First-principles data

Task: estimate the r2SCAN result for an O atom (bonded to 1 In, 1 Ga and 2 Zn; 2.87 Å from the defect) at interstitial H (charge -1; as H on metal; nearest metals In at 1.9 Å, In at 2.1 Å, Zn at 2.7 Å, Zn at 2.9 Å and In at 3.1 Å) in amorphous oxide with a metal composition of In:Ga:Zn = 5:1:6 (remark: not checked against measurements; a learned potential made the glass; usually not the lowest form at this charge; without the cell's charged background, about 0.2 eV higher per unit of positive charge; with the core hole its sign may differ).
Answer: O 1s XPS binding energy shift (initial-state approximation) referenced to the mean of all O sites in the defect-free film 0.64 eV and O 1s binding energy shift without final-state effects, relative to the same atom in the absence of the defect -0.07 eV

Q: What does r2SCAN give for an O atom (bonded to 1 In, 1 Ga and 2 Zn; 3.70 Å from the defect) at interstitial H (charge -1; as a hydroxyl; nearest metals Ga at 2.5 Å, In at 2.6 Å, Zn at 2.6 Å, Zn at 3.0 Å and In at 3.1 Å) in amorphous In-Ga-Zn oxide (In:Ga:Zn = 3:2:1) (remark: not checked against measurements; a learned potential made the glass; it may ionize in a larger cell; metals trap two of the electrons, and in HSE06 such forms are almost never as stable as charge +1; includes a lasting rearrangement of the glass; without the cell's charged background, about 0.2 eV higher per unit of positive charge; with the core hole its sign may differ)?
A: The O 1s XPS binding energy shift (initial-state approximation) referenced to the mean of all O sites in the defect-free film is 0.74 eV and the O 1s binding energy shift without final-state effects, relative to the same atom in the absence of the defect is 0.23 eV.

Q: What does r2SCAN give for an O atom (bonded to 3 Ga; 2.31 Å from the defect) at an O vacancy holding two H (charge 0; as two H on metals; the missing O was bonded to 3 Ga; nearest metals Ga at 1.9 Å, Ga at 2.1 Å, Ga at 2.6 Å, Ga at 3.0 Å and Ga at 3.4 Å) in gallium zinc oxide (amorphous, 5 Ga per 1 Zn) (remark: not checked against measurements; a learned potential made the glass; with the core hole its sign may differ)?
A: The O 1s XPS binding energy shift (initial-state approximation) referenced to the mean of all O sites in the defect-free film is 0.06 eV and the O 1s binding energy shift without final-state effects, relative to the same atom in the absence of the defect is 0.27 eV.

Task: estimate the r2SCAN result for an O atom (bonded to 1 In, 1 Ga and 2 Zn; 2.54 Å from the defect) at an O vacancy (charge +2; the missing O was bonded to 1 In, 1 Ga and 2 Zn; nearest metals Zn at 1.9 Å, Ga at 2.2 Å, In at 2.6 Å, Zn at 2.7 Å and Zn at 3.0 Å) in InGaZnO4 in a low-density amorphous state at 4.75 g/cm³ (remark: not checked against measurements; a learned potential made the glass; includes a lasting rearrangement of the glass; without the cell's charged background, about 0.2 eV higher per unit of positive charge; with the core hole its sign may differ).
Answer: O 1s XPS binding energy shift (initial-state approximation) referenced to the mean of all O sites in the defect-free film 0.07 eV and O 1s binding energy shift without final-state effects, relative to the same atom in the absence of the defect 0.01 eV

Task: estimate the r2SCAN result for an O atom (bonded to 1 In, 1 Ga and 1 Zn; 3.13 Å from the defect) at an O vacancy holding two H (charge +2; as one H on metal and a hydroxyl; the missing O was bonded to 3 Ga; nearest metals Ga at 1.5 Å, Zn at 2.9 Å, Ga at 3.0 Å, Ga at 3.0 Å and Ga at 3.0 Å) in amorphous oxide with a metal composition of In:Ga:Zn = 1:4:1 (remark: not checked against measurements; a learned potential made the glass; includes a lasting rearrangement of the glass; without the cell's charged background, about 0.2 eV higher per unit of positive charge; with the core hole its sign may differ).
Answer: O 1s XPS binding energy shift (initial-state approximation) referenced to the mean of all O sites in the defect-free film -0.07 eV and O 1s binding energy shift without final-state effects, relative to the same atom in the absence of the defect 0.13 eV

Task: estimate the r2SCAN result for an O atom (bonded to 2 In and 1 Zn; 3.22 Å from the defect) at an O vacancy (charge +2; the missing O was bonded to 2 Ga and 2 Zn; nearest metals Ga at 2.1 Å, Zn at 2.2 Å, Zn at 2.5 Å, Ga at 2.6 Å and Ga at 3.4 Å) in amorphous oxide with a metal composition of In:Ga:Zn = 1:2:1 (remark: not checked against measurements; a learned potential made the glass; without the cell's charged background, about 0.2 eV higher per unit of positive charge; with the core hole its sign may differ).
Answer: O 1s XPS binding energy shift (initial-state approximation) referenced to the mean of all O sites in the defect-free film -0.32 eV and O 1s binding energy shift without final-state effects, relative to the same atom in the absence of the defect 0.32 eV

Task: estimate the r2SCAN result for an O atom (neighbours Ga at 1.84 Å (which has 4 O), Ga at 1.86 Å (4 O), In at 2.15 Å (5 O)) in amorphous In-Ga oxide (In:Ga = 1:5) (defect-free, quenched sample 6) (remark: not checked against measurements; a learned potential made the glass).
Answer: O 1s XPS binding energy shift (initial-state approximation) referenced to the mean of all O sites in the defect-free film 0.23 eV

Task: estimate the r2SCAN result for an O atom (bonded to 2 Ga and 1 Zn; 2.37 Å from the defect) at an O vacancy (charge +2; the missing O was bonded to 2 Ga and 1 Zn; nearest metals Ga at 1.8 Å, Zn at 2.5 Å, Ga at 2.6 Å, Ga at 2.7 Å and Ga at 3.4 Å) in gallium zinc oxide (amorphous, 1 Ga per 1 Zn) (remark: not checked against measurements; a learned potential made the glass; includes a lasting rearrangement of the glass; without the cell's charged background, about 0.2 eV higher per unit of positive charge; with the core hole its sign may differ).
Answer: O 1s XPS binding energy shift (initial-state approximation) referenced to the mean of all O sites in the defect-free film 0.07 eV and O 1s binding energy shift without final-state effects, relative to the same atom in the absence of the defect 0.36 eV

Task: estimate the r2SCAN result for an O atom (bonded to 3 In; 3.52 Å from the defect) at an O vacancy (charge 0; the missing O was bonded to 2 In and 1 Ga; nearest metals In at 1.5 Å, In at 2.0 Å, Ga at 2.1 Å, Ga at 3.2 Å and Zn at 3.4 Å) in amorphous oxide with a metal composition of In:Ga:Zn = 2:1:2 (remark: not checked against measurements; a learned potential made the glass; with the core hole its sign may differ).
Answer: O 1s XPS binding energy shift (initial-state approximation) referenced to the mean of all O sites in the defect-free film -0.38 eV and O 1s binding energy shift without final-state effects, relative to the same atom in the absence of the defect -0.06 eV

Task: estimate the r2SCAN result for an O atom (bonded to 3 In and 1 Zn; 3.39 Å from the defect) at an O vacancy holding two H (charge 0; as two H on metals; the missing O was bonded to 1 In, 2 Ga and 1 Zn; nearest metals Ga at 1.7 Å, Zn at 1.8 Å, In at 2.2 Å, Ga at 3.1 Å and In at 3.7 Å) in amorphous oxide with a metal composition of In:Ga:Zn = 2:1:1 (remark: not checked against measurements; a learned potential made the glass; with the core hole its sign may differ).
Answer: O 1s XPS binding energy shift (initial-state approximation) referenced to the mean of all O sites in the defect-free film -0.34 eV and O 1s binding energy shift without final-state effects, relative to the same atom in the absence of the defect -0.14 eV

Task: estimate the r2SCAN result for an O atom (bonded to 3 In and 1 Zn; 2.71 Å from the defect) at an O vacancy holding one H (charge -1; as H on metal; the missing O was bonded to 2 In and 2 Zn; nearest metals Zn at 2.1 Å, Zn at 2.2 Å, In at 2.5 Å, In at 2.5 Å and In at 3.2 Å) in amorphous In-Zn oxide (In:Zn = 2:1) (remark: not checked against measurements; a learned potential made the glass; the structure isn't a minimum in HSE06; it may ionize in a larger cell; metals trap two of the electrons, and in HSE06 such forms are almost never as stable as charge +1; includes a lasting rearrangement of the glass; without the cell's charged background, about 0.2 eV higher per unit of positive charge; with the core hole its sign may differ).
Answer: O 1s XPS binding energy shift (initial-state approximation) referenced to the mean of all O sites in the defect-free film 0.54 eV and O 1s binding energy shift without final-state effects, relative to the same atom in the absence of the defect 0.19 eV

Task: estimate the r2SCAN result for an O atom (bonded to 3 In and 1 Zn; 2.88 Å from the defect) at an O vacancy holding one H (charge +1; as H on metal; the missing O was bonded to 1 In and 2 Zn; nearest metals Zn at 1.8 Å, Zn at 1.9 Å, In at 2.0 Å, In at 3.2 Å and In at 3.7 Å) in indium zinc oxide (amorphous, 5 In per 1 Zn) (remark: not checked against measurements; a learned potential made the glass; without the cell's charged background, about 0.2 eV higher per unit of positive charge; with the core hole its sign may differ).
Answer: O 1s XPS binding energy shift (initial-state approximation) referenced to the mean of all O sites in the defect-free film 0.42 eV and O 1s binding energy shift without final-state effects, relative to the same atom in the absence of the defect 0.26 eV